Compound  Space group  System  Functional  Remark  Result
CaPtF6  R-3, rhombohedral  -  HISS  doubtful: it relaxed to a cell whose proportions differ from the given one's by over 8%  calculated widest gap near the Fermi level 6.281 eV; calculated gap between filled and empty levels 6.281 eV
W3MoS5Te3  P3m1, trigonal  point defect V_S^{×} (site 1 of 5), 36-atom cell, chemical potentials of the pure elements  r2SCAN+rVV10  -  formation energy 3.77 eV
CrSi  P4/nmm, tetragonal  -  HSE06  -  density of states within about 0.2 eV of the Fermi level 0.199 states/eV per atom; mean Fermi velocity 4.353 10⁵ m/s
RbAlS2 (110)  Ama2, orthorhombic  t_film = 13.1 Å  r2SCAN  -  mean distance to the nearest neighbour 2.469 Å; distance between the film's outermost nuclei 12.07 Å; shortest distance between two atoms 2.075 Å